DFT results

SnGa4Zn3Sr2 in P-4m2, #115 | r²SCAN | ħω_p (intraband, unscreened) 4.93 eV | minimum Drude plasma frequency over polarization directions 2.47 eV | position of the lowest plasmon resonance 12.63 eV | solar energy absorption of an opaque layer 39 % | daylight transmission at 10 nm thickness 17 % | hyperbolic window width 0.00 eV
AuPtRh2Sc4 in R-3m, #166 | r²SCAN | ħω_p (intraband, unscreened) 6.18 eV | position of the lowest plasmon resonance 12.06 eV | plasmonic figure of merit −ε′/ε″ at 633 nm 0.78 | solar energy absorption of an opaque layer 36 % | daylight transmission at 10 nm thickness 56 % | hyperbolic window width 0.00 eV
InZnLa2 in P4/mmm, #123 | r²SCAN | ħω_p (intraband, unscreened) 3.39 eV | minimum Drude plasma frequency over polarization directions 3.29 eV | position of the lowest plasmon resonance 11.59 eV | plasmonic figure of merit −ε′/ε″ at 633 nm 0.03 | solar energy absorption of an opaque layer 40 % | daylight transmission at 10 nm thickness 19 %
Ga2Ir3B in Pmm2, #25 | r²SCAN | ħω_p (intraband, unscreened) 5.35 eV | minimum Drude plasma frequency over polarization directions 4.64 eV | position of the lowest plasmon resonance 23.38 eV | solar energy absorption of an opaque layer 46 % | daylight transmission at 10 nm thickness 30 % | hyperbolic window width 0.00 eV
PtPdCa2 in Fm-3m, #225 | r²SCAN | ħω_p (intraband, unscreened) 3.54 eV | position of the lowest plasmon resonance 10.27 eV | plasmonic figure of merit −ε′/ε″ at 633 nm 1.1 | solar energy absorption of an opaque layer 31 % | daylight transmission at 10 nm thickness 38 % | average interband dielectric loss factor ε″ over the 800–2500 nm band 51
Zn3AgCa2Ge4 in P-4m2, #115 | r²SCAN | ħω_p (intraband, unscreened) 4.48 eV | minimum Drude plasma frequency over polarization directions 2.49 eV | position of the lowest plasmon resonance 13.75 eV | solar energy absorption of an opaque layer 41 % | daylight transmission at 10 nm thickness 25 % | hyperbolic window width 0.34 eV
CrMo2 in P-3m1, #164 | r²SCAN | ħω_p (intraband, unscreened) 5.05 eV | minimum Drude plasma frequency over polarization directions 4.93 eV | position of the lowest plasmon resonance 10.72 eV | plasmonic figure of merit −ε′/ε″ at 633 nm 0.07 | solar energy absorption of an opaque layer 37 % | daylight transmission at 10 nm thickness 11 %
SnIn2Au3 in P21/m, #11 | r²SCAN | ħω_p (intraband, unscreened) 6.66 eV | minimum Drude plasma frequency over polarization directions 6.10 eV | position of the lowest plasmon resonance 10.64 eV | plasmonic figure of merit −ε′/ε″ at 633 nm 1.6 | solar energy absorption of an opaque layer 15 % | daylight transmission at 10 nm thickness 20 %
TaNiAu2 in P4mm | r²SCAN | ħω_p (intraband, unscreened) 5.51 eV | minimum Drude plasma frequency over polarization directions 4.80 eV | position of the lowest plasmon resonance 12.03 eV | plasmonic figure of merit −ε′/ε″ at 633 nm 0.65 | solar energy absorption of an opaque layer 35 % | daylight transmission at 10 nm thickness 30 %
La3PbC in Pm-3m | r²SCAN | ħω_p (intraband, unscreened) 2.94 eV | position of the lowest plasmon resonance 10.54 eV | solar energy absorption of an opaque layer 53 % | daylight transmission at 10 nm thickness 29 % | average interband dielectric loss factor ε″ over the 800–2500 nm band 19
Pt2Cu3Zn in Cmmm | r²SCAN | ħω_p (intraband, unscreened) 6.14 eV | minimum Drude plasma frequency over polarization directions 5.98 eV | plasmonic figure of merit −ε′/ε″ at 633 nm 0.41 | solar energy absorption of an opaque layer 34 % | daylight transmission at 10 nm thickness 24 % | hyperbolic window width 0.00 eV
Ti6OS2 in C2/m, #12 | r²SCAN | ħω_p (intraband, unscreened) 2.26 eV | position of the lowest plasmon resonance 19.96 eV | plasmonic figure of merit −ε′/ε″ at 633 nm 0.05 | solar energy absorption of an opaque layer 40 % | daylight transmission at 10 nm thickness 20 % | hyperbolic window width 0.00 eV
Ir2MgSi2 in I4/mmm, #139 | r²SCAN | ħω_p (intraband, unscreened) 4.75 eV | minimum Drude plasma frequency over polarization directions 4.43 eV | position of the lowest plasmon resonance 18.70 eV | solar energy absorption of an opaque layer 48 % | daylight transmission at 10 nm thickness 24 % | hyperbolic window width 0.00 eV
AlYGe in Cmcm, #63 | r²SCAN | ħω_p (intraband, unscreened) 4.20 eV | minimum Drude plasma frequency over polarization directions 3.35 eV | position of the lowest plasmon resonance 15.40 eV | solar energy absorption of an opaque layer 46 % | daylight transmission at 10 nm thickness 22 % | hyperbolic window width 0.00 eV
BeMoWB in Amm2, #38 | r²SCAN | ħω_p (intraband, unscreened) 5.71 eV | minimum Drude plasma frequency over polarization directions 4.90 eV | solar energy absorption of an opaque layer 42 % | daylight transmission at 10 nm thickness 25 % | hyperbolic window width 0.00 eV | average interband dielectric loss factor ε″ over the 800–2500 nm band 31
In3RuMgLa in Pmma, #51 | r²SCAN | ħω_p (intraband, unscreened) 3.86 eV | minimum Drude plasma frequency over polarization directions 3.23 eV | position of the lowest plasmon resonance 12.96 eV | solar energy absorption of an opaque layer 45 % | daylight transmission at 10 nm thickness 20 % | hyperbolic window width 0.00 eV
Ga2Cu2MgSc in P-3m1, #164 | r²SCAN | ħω_p (intraband, unscreened) 5.86 eV | minimum Drude plasma frequency over polarization directions 5.28 eV | position of the lowest plasmon resonance 13.76 eV | plasmonic figure of merit −ε′/ε″ at 633 nm 0.26 | solar energy absorption of an opaque layer 39 % | daylight transmission at 10 nm thickness 37 %
ordered MgIn0.75Al0.25 in P4/mmm, #123 | r²SCAN | ħω_p (intraband, unscreened) 9.15 eV | minimum Drude plasma frequency over polarization directions 8.39 eV | position of the lowest plasmon resonance 11.92 eV | plasmonic figure of merit −ε′/ε″ at 633 nm 0.72 | solar energy absorption of an opaque layer 13 % | daylight transmission at 10 nm thickness 13 %
Zr6ON in R32, #155 | r²SCAN | ħω_p (intraband, unscreened) 1.96 eV | minimum Drude plasma frequency over polarization directions 1.88 eV | position of the lowest plasmon resonance 15.96 eV | solar energy absorption of an opaque layer 45 % | daylight transmission at 10 nm thickness 23 % | hyperbolic window width 0.00 eV
Zn5PdIr2Mg2 in P4/mbm, #127 | r²SCAN | ħω_p (intraband, unscreened) 4.01 eV | minimum Drude plasma frequency over polarization directions 3.56 eV | position of the lowest plasmon resonance 14.13 eV | plasmonic figure of merit −ε′/ε″ at 633 nm 0.48 | solar energy absorption of an opaque layer 40 % | daylight transmission at 10 nm thickness 36 %
Mo14NbZr in Cmmm, #65 | r²SCAN | ħω_p (intraband, unscreened) 7.16 eV | minimum Drude plasma frequency over polarization directions 6.71 eV | position of the lowest plasmon resonance 11.12 eV | plasmonic figure of merit −ε′/ε″ at 633 nm 0.06 | solar energy absorption of an opaque layer 33 % | daylight transmission at 10 nm thickness 14 %
Ba2PtCu3Sb4 in P-4m2 | r²SCAN | ħω_p (intraband, unscreened) 4.21 eV | minimum Drude plasma frequency over polarization directions 2.44 eV | position of the lowest plasmon resonance 12.35 eV | solar energy absorption of an opaque layer 45 % | daylight transmission at 10 nm thickness 37 % | hyperbolic window width 0.00 eV
NiGeAs4 in P21/c, #14 | r²SCAN | ħω_p (intraband, unscreened) 2.89 eV | minimum Drude plasma frequency over polarization directions 2.43 eV | position of the lowest plasmon resonance 19.31 eV | solar energy absorption of an opaque layer 41 % | daylight transmission at 10 nm thickness 13 % | hyperbolic window width 0.00 eV
Ga5Eu3 in Cmcm, #63 | r²SCAN | ħω_p (intraband, unscreened) 1.77 eV | minimum Drude plasma frequency over polarization directions 1.19 eV | position of the lowest plasmon resonance 12.77 eV | solar energy absorption of an opaque layer 46 % | daylight transmission at 10 nm thickness 19 % | hyperbolic window width 0.00 eV
AuZrHfC in R3m, #160 | r²SCAN | ħω_p (intraband, unscreened) 3.09 eV | minimum Drude plasma frequency over polarization directions 2.04 eV | position of the lowest plasmon resonance 13.88 eV | plasmonic figure of merit −ε′/ε″ at 633 nm 0.12 | solar energy absorption of an opaque layer 47 % | daylight transmission at 10 nm thickness 34 %
Zn2CuNi in P4/mmm, #123 | r²SCAN | ħω_p (intraband, unscreened) 7.44 eV | minimum Drude plasma frequency over polarization directions 7.16 eV | position of the lowest plasmon resonance 13.07 eV | solar energy absorption of an opaque layer 32 % | daylight transmission at 10 nm thickness 29 % | hyperbolic window width 0.00 eV
Ca3AgGa3 in C2/m | r²SCAN | ħω_p (intraband, unscreened) 3.10 eV | minimum Drude plasma frequency over polarization directions 2.35 eV | position of the lowest plasmon resonance 12.00 eV | plasmonic figure of merit −ε′/ε″ at 633 nm 0.44 | solar energy absorption of an opaque layer 41 % | daylight transmission at 10 nm thickness 33 %
Sn2Pt3Ca in P6/mmm, #191 | r²SCAN | ħω_p (intraband, unscreened) 5.50 eV | minimum Drude plasma frequency over polarization directions 3.67 eV | position of the lowest plasmon resonance 14.56 eV | plasmonic figure of merit −ε′/ε″ at 633 nm 0.41 | solar energy absorption of an opaque layer 41 % | daylight transmission at 10 nm thickness 34 %
La2IrAl3 in P63/mmc | r²SCAN | ħω_p (intraband, unscreened) 2.56 eV | minimum Drude plasma frequency over polarization directions 2.15 eV | position of the lowest plasmon resonance 13.58 eV | solar energy absorption of an opaque layer 45 % | daylight transmission at 10 nm thickness 17 % | hyperbolic window width 0.00 eV
InTiCo2 in Fm-3m, #225 | r²SCAN | ħω_p (intraband, unscreened) 3.63 eV | position of the lowest plasmon resonance 14.29 eV | solar energy absorption of an opaque layer 48 % | daylight transmission at 10 nm thickness 19 % | average interband dielectric loss factor ε″ over the 800–2500 nm band 17
AuIr2Y6Te3 in C2/m, #12 | r2SCAN+rVV10 | ħω_p (intraband, unscreened) 2.89 eV | minimum Drude plasma frequency over polarization directions 2.77 eV | position of the lowest plasmon resonance 14.24 eV | solar energy absorption of an opaque layer 57 % | daylight transmission at 10 nm thickness 53 % | hyperbolic window width 0.00 eV
In5ZnS8 in F-43m, #216 | r²SCAN | ħω_p (intraband, unscreened) 2.91 eV | position of the lowest plasmon resonance 1.19 eV | transparency window width above the plasmon energy 1.83 eV | solar energy absorption of an opaque layer 72 % | daylight transmission at 10 nm thickness 91 % | average interband dielectric loss factor ε″ over the 800–2500 nm band 0.59